Computed values

r2SCAN+rVV10 predicts that the band of the C-H stretch of CH3 bonded to N (the 3rd highest in wavenumber of 3 such; one mode per cell) at the reacting site after the step SiMe3(NMe2) → SiMe3* + NMe2* on clean h-La2O3(0001) surface (lateral cell size 1.2 nm²) (remark: such values missed their lab check in r2SCAN+rVV10; the product may have lower forms) has a harmonic frequency ω of 2705 cm-1, a band position with Morse anharmonic correction of 2558 cm-1 and a harmonic frequency with H replaced by D of 1968 cm-1. r2SCAN+rVV10 gives the band of the antisymmetric B-O stretch of OH bonded to B (one mode per cell) at the reacting site before the step B-O-H* + HfCl4 → B-O-HfCl3* + HCl (earlier: BCl3 binds at O-H and loses Cl as HCl, then H2O replaces the grafted group's Cl with OH, releasing HCl (twice)) on (101) surface of α-cristobalite SiO2 with 4.9 Q³ silanols/nm² (lateral cell size 1.6 nm²) (remark: such values missed their lab check in r2SCAN+rVV10) a harmonic frequency ω of 1368 cm-1 and a harmonic frequency with H replaced by D of 1354 cm-1. rev-vdW-DF2 gives the band of the symmetric Ge-H stretch of GeH2 bonded to two Ge (one mode per cell) at the reacting site after the step Ge2H6(g) → Ge2H5* + H* (at the two atoms of one dimer (bare Ge and bare Ge)) on clean Si(001)-2×1 (2.4 nm² cell) (remark: the product may have lower forms) a harmonic frequency ω of 2007 cm-1. rev-vdW-DF2 predicts that the band of the N-C stretch of CH3 bonded to N (mixed with the C-C stretch of CH3 bonded to C; the 3rd highest in wavenumber of 3 such; 2 modes per cell) at the reacting site after the step N-H* + Hf(NEtMe)4 → N-Hf(NEtMe)3* + HNEtMe on β-Si3N4(0001) with NH2 and NH coverages of 6.0 and 6.0 nm⁻² (lateral cell size 1.5 nm²) (remark: such values missed their lab check in r2SCAN+rVV10; the product may have lower forms) has a harmonic vibrational frequency (intensity-weighted average) of 976 cm-1.